First-principles data

MgZnO2:Ge (space group Pmc2₁) with Ge substituting 6.25% of Zn, [Ge_Zn] = 1.3×10²¹ cm⁻³ (ordered alloy host, neutral periodic dopants, undoped r2SCAN lattice kept, Wyckoff site symmetry m, no SOC) was studied in TASK on r2SCAN geometries (remark: not checked against measurements; another form is close in energy, and other methods may prefer it), where its calculated mean energy of the Ge s level in the gap above the valence band edge equals 1.67 eV, its calculated lower bound of the Ge s defect band in the gap, referenced to the VB edge equals 1.64 eV, its calculated upper limit of the Ge s impurity level in the bandgap, referenced to the VBM equals 1.71 eV, its Ge s gap-state filling equals 100 % and its Ge character of the Ge s-like in-gap state equals 26 %.
a bilayer of SnSSe (S-Sn-Se from the bottom) on HfSe2 midway between AbC AcB and AbC BaC stacking (sites lettered from the bottom, anions in capitals, strained to a common lattice) was studied in HSE06-D3(BJ) on r2SCAN+rVV10 geometries (remark: not checked against measurements; sensitive to the layer spacing, which this method didn't relax), where its E − E(AbC AcB) equals 29.29 meV per unit cell.
Within rev-vdW-DF2, the reaction MoHCp(CO)3* → MoCp(CO)3* + H* on Mo(110) precovered with 1.7 (Cp) per nm² (cell cross-section 1.75 nm^2) (remark: this method missed its lab check on clean surfaces' barriers) is found to have an apparent activation energy relative to the gas-phase reactant of -5.63 eV.
Within RPBE//r2SCAN+rVV10, the reaction Co* + 2 Cl* + PEt3(g) → CoCl2(PEt3)(g) at the added Co atom (originally bonded to 4 Cl) on (10-14) surface of CoCl2 with one extra CoCl2 unit (1.49 nm^2 surface supercell) (remark: not checked against measurements; another spin state is close in energy; its electronic state is in doubt) is found to have a net reaction energy per atom removed of -0.85 eV.
Within ωB97M-V/SMD//B3LYP-D4, TS2 of H2O2-mediated oxidation of the In-P bond in the In(OH)2(H2O)-PH2 cluster (InP model) in aqueous solution (1 further explicit water, etchant at 1 mol/L, multistep oxidation; at this point: In-O forms) is found to have an In-P Wiberg bond order (bond to the leaving group) of 0.72, a partial charge on the central In from IAO population analysis of 1.38 e, an IAO atomic charge on the departing P atom of 0.89 e and a Wiberg bond index (WBI) for the incipient In–O bond of 0.10.
Pd impurity at the Σ5 (210)[001] symmetric tilt grain boundary in face-centered cubic Rh (one impurity atom per 0.81 nm²) was studied in RPBE (remark: only its sign in r2SCAN was checked against measurements), where its solute-induced change in the work of separation per solute atom in the Rice-Wang model, lowest-energy site on either fracture surface (negative = embrittling) equals -0.40 eV.
The etch step (*Ge)(*GeH)2GeF + HF(g) → (*GeH)2GeF2 + *GeH (HF breaking the Ge-Ge back bond) on H-terminated Ge(110) (one H per surface Ge atom) (supercell cross-section 1.36 nm²) was studied in HSE06-D3(BJ)//r2SCAN+rVV10 (remark: its k-points omit Γ, so the gap may be too wide), where its calculated HOMO–LUMO gap of the thin slab before the step, including surface states equals 2.47 eV, its vacuum-referenced highest occupied eigenvalue of the slab prior to the step equals -5.36 eV, its slab conduction band minimum (CBM) including surface states, relative to vacuum, before reaction equals -2.88 eV, its calculated Eg of the thin slab at the TS, surface states included equals 2.18 eV and its calculated energy gap Eg of the thin slab with its surface states after reaction, before product desorption equals 2.49 eV.
the post-reactive complex for GaF3 + SiCl(CH3)3 → GaClF2 + SiF(CH3)3 (ligand exchange, gas phase) (in the singlet electronic state) was studied in ωB97X-D3(BJ), where its d(Ga–F) for the bond broken by the reaction equals 2.02 Å, its Mayer bond order of the Ga–F bond broken in the reaction equals 0.35, its d(Si–Cl) for the bond broken by the reaction equals 4.88 Å, its Mayer bond order of the Si–Cl bond broken in the reaction equals 0.00, its distance between the Ga and Cl atoms that become bonded in the reaction equals 2.12 Å and its Ga-Cl Mayer bond order (bond formed by the reaction) equals 1.15.
Within r²SCAN, a Zn atom (bonded to 4 O; 3.08 Å from the defect) at interstitial H (charge -1; as a hydroxyl; nearest metals Ga at 2.3 Å, Ga at 2.4 Å, Ga at 2.6 Å, Ga at 2.7 Å and Zn at 3.1 Å) in amorphous gallium zinc oxide with an atomic Ga:Zn ratio of 5:1 (remark: such values missed their lab check; a learned potential made the glass; metals trap two of the electrons) is found to have a ⁶⁷Zn NQCC (C_Q) of -19.6 MHz and a quadrupolar asymmetry parameter ηQ of 0.69.
Be solute at the CSL-matched Cu(111)‖Ru(0001) interface (one solute atom per 0.72 nm², with Ru strained -2.7% and -2.7% to fit a 13:12 surface-cell match at 16.1° rotation) was studied in r²SCAN (remark: not checked against measurements; an idealized interface, with no sites tried inside the Ru), where its energy change on moving the solute from a substitutional site in bulk Cu to the most stable segregation site equals -0.28 eV.
Within HSE06 on r2SCAN geometries, an In atom (neighbours O at 2.02, 2.05, 2.10, 2.13 and 2.59 Å; nearest metal Ga at 3.15 Å; 7.07 Å from the defect) at an O vacancy holding one H (charge 0; as H on metal; the missing O was bonded to 1 In, 1 Ga and 1 Zn; nearest metals Zn at 2.3 Å, Ga at 2.4 Å, In at 2.6 Å, Ga at 2.9 Å and Zn at 3.1 Å) in a-In–Ga–Zn–O with cation ratio In:Ga:Zn = 1:4:1 (remark: not checked against measurements; a learned potential made the glass; this method's Ga and In couplings were 30 to 70% too small in two measured radicals; the isotropic part lacks core polarization; this form is never the stable one in HSE06) is found to have an isotropic hyperfine interaction with the indium-115 nucleus of 53.3 MHz, a weakest principal hyperfine coupling to the indium-115 nucleus of 52.1 MHz, an A_mid(¹¹⁵In) (hyperfine principal value of intermediate magnitude) of 52.5 MHz and an A_max(¹¹⁵In) (hyperfine principal value of largest magnitude) of 55.2 MHz.
Interstitial Ir in beta-Si3N4 in P63/m (charge -3) was studied in r²SCAN (remark: such values missed their lab check), where its initial-state ΔEB(N 1s), defective minus perfect crystal, for a single atom 4.1 Å from the defect centre (lower signed value of 2 site types there) equals -2.08 eV, its nitrogen 1s initial-state chemical shift in binding energy, referenced to the perfect lattice and averaged over the 2 atoms in the higher-valued of 2 distinct sets lying 4.1 Å from the centre of the defect equals -1.69 eV and its N 1s XPS binding energy shift from the pristine host (initial-state approximation, one atom 5.1 Å away from the defect center) equals -1.69 eV.